Computed values

## 4H-SiC (P63mc), B on Si's site next to Mg on Si's site, 4H polytype, charge -1, spin 1, on the quasi-cubic site of Si and the quasi-cubic site of Si, about C1 symmetry, nucleus: C with 1 B at 1.78 Å and 3 Si at 1.88 to 1.90 Å, 2.63 Å from the atom with the most spin
PBEsol on HSE06 geometries results
remark: the ground state is unsure
isotropic ¹³C hyperfine coupling constant: 24.9 MHz
¹³C anisotropic hyperfine parameter b (A∥ = a + 2b): 4.80 MHz
local spin population from Voronoi analysis: 0.106 electrons